Calculated properties

| formula | case | functional | remark | result |
|---|---|---|---|---|
| substrate-free ZrO2 film 4 cation layers thick, cut parallel to the (-101) plane of the monoclinic P21/c crystal | bare | r2SCAN+rVV10 | not checked against measurements; the film left that phase as it relaxed, and what it became depends on the search | excess energy per surface area (mean of both faces, relative to the crystal) 1.564 J/m²; energy relative to the bulk monoclinic (P21/c) phase 863.2 meV per cation; magnitude of the difference between its faces' vacuum levels 0.00 eV |
| free-standing HfO2 slab (parent phase: polar orthorhombic Pca21, orientation: (111), cation layers: 5) | polar axis c, 1×2 cell, with 1 × (OH⁻ added on the positive face and H⁺ added on the negative face) per 90 Å² cell | r2SCAN on r2SCAN+rVV10 geometries | not checked against measurements; includes the effect of the field from its faces' net charge | excess energy per surface area (mean of both faces, relative to the crystal and free H2O at 0 K) 1.245 J/m²; energy relative to the bulk monoclinic (P21/c) phase and free H2O at 0 K 410.9 meV per cation; energy change from the bare film (per pair of charges put on the faces, taking up H2O, negative if favorable) -2.874 eV |
| t-Hf0.5Zr0.5O2 (100) slab in vacuum (P42/nmc, 7 cation layers) | indexed on a 3.6 × 3.6 × 5.2 Å cell, Hf and Zr in alternate planes, bare | PBEsol on r2SCAN+rVV10 geometries | not checked against measurements; the film left that phase as it relaxed, and what it became depends on the search | excess energy per surface area (mean of both faces, relative to the crystal) 1.423 J/m²; energy relative to the bulk monoclinic (P21/c) phase 577.3 meV per cation; magnitude of the difference between its faces' vacuum levels 0.00 eV |